## cubic NaF(100)/rhombohedral RbLuSe2(10-14) junction
r²SCAN+rVV10 results
work of separation: 0.451 J/m²
minimum distance across the interface d_min: 2.22 Å
interfacial dipole shift: -1.61 eV

## I4/mmm Sr3Ti2O7(001) on R-3m SrCN2(01-12)
r²SCAN+rVV10 results
work of separation: 0.632 J/m²
minimum distance across the interface d_min: 2.66 Å
interfacial dipole shift: -0.872 eV

## fcc Cu(110)/orthorhombic MoO3(100) junction
r²SCAN+rVV10 results
remark: this method failed a lab check: work of separation
work of separation: 1.28 J/m²

## fcc Ni(100)/rhombohedral InF3(10-14) junction, coincidence cell 2
r²SCAN+rVV10 results
remark: this method failed a lab check: work of separation
work of separation: 1.81 J/m²